DFT results

compound; symmetry; case; functional; remark; DOS near EF (about ±0.4 eV) [states/eV per atom]
MAX-phase Mo2GaC; -; tin replacing gallium (SnGa), under +1.2% of biaxial strain in the (0001) plane (on the ordered crystal's own axes), 25% Sn; DFT-LDA; -; 0.587
iridium cobalt nickel silicide (IrCoNiSi6); No. 44; neutral vacant silicon site (VSi) (next to 1 Co, 1 Ir, 2 Ni and 6 Si), 36-atom cell; DFT (PBEsol); -; 0.323
hafnium zirconium nitride (Hf3Zr2N5); No. 12; carbon replacing nitrogen (CN) (site 2 of 3), 1 in 15; DFT-LDA; -; 0.298
Hf5N5O2; No. 12; neutral vacant nitrogen site (VN) (site 2 of 3), 36-atom cell; r2SCAN meta-GGA; -; 0.123
Ti4S2Se3Te3; No. 156; antimony replacing tellurium (SbTe) (site 3 of 3), 1 in 9; DFT-LDA; -; 0.711
aluminum gallium arsenide (AlGa3As4); No. 221; -; DFT (PBEsol); doubtful; 0.495
Ga-Al compound GaAl; No. 166; tin replacing gallium (SnGa), 1 in 16; optB88-vdW; doubtful; 0.390
titanium molybdenum tantalum sulfide (TiMo2TaS8); No. 25; arsenic replacing sulfur (AsS) (next to 1 Mo and 2 Ti), 1 in 32; GFN1-xTB (tight binding); -; 0.740
Ti5C2N3; No. 139; hafnium replacing titanium (HfTi) (next to 2 C and 4 N), 10% Hf; DFT (PBE); -; 0.339
tetragonal YBa2Cu3O6; -; -; DFT (PBE); doubtful; 0.266
TaPtS3Se; P3m1; -; PBE+D3(BJ); -; 0.293
In3AsSb2; P-3m1; P substituting for As, 1 in 4; DFT (PBEsol); doubtful; 0.472
hafnium tin telluride (HfSnTe4); No. 10; -; DFT-LDA; -; 0.480
Ni-In compound NiIn3; No. 12; -; WC; -; 0.484
SrCu4As2; R-3m; Lu substituting for Sr, 1 in 4; r2SCAN meta-GGA; -; 0.197
WC-type NbN; No. 187; zirconium replacing niobium (ZrNb), 1 in 18; r2SCAN meta-GGA; -; 0.218
Ti4AlSi3; Pm; Ga substituting for Si (site 2 of 3), 16.7% Ga; DFT-LDA; -; 0.571
LiAg; P3m1; neutral Ag vacancy (site 2 of 2), 36-atom cell; DFT (PBE); -; 0.345
Zr-W-Ga compound ZrWGa6; No. 12; germanium replacing gallium (GeGa) (next to 8 Ga, 3 W and 1 Zr), 8.33% Ge; DFT (PBE); -; 0.320
Hf4TiCN4; Cm; neutral C interstitial, 30-atom cell; DFT-LDA; -; 0.284
Pt3PdGe2Si2; No. 6; gallium replacing germanium (GaGe) (site 2 of 2), 12.5% Ga; SCAN; -; 0.239
Ga3AlN2As2; No. 156; tin replacing aluminum (SnAl), 1 in 4; DFT (PBE); -; 0.133
LaSb2As3; No. 38; under +1.5% of biaxial strain in the (10-10) plane (on the ordered crystal's own axes); WC+SOC; -; 0.406
Al3N2As; No. 44; -; PBE+D3(BJ); -; 0.131